Computed values

an isolated Ti adatom at a close-packed step edge of Nb(110) was studied in PBEsol (remark: functionals disagree on its spin), where its minimum Nb distance at the step's foot equals 2.54 angstrom, its q_Bader at the step foot equals 0.44 e and its absolute Hirshfeld spin moment at the foot of the step equals 0.00 μ_B.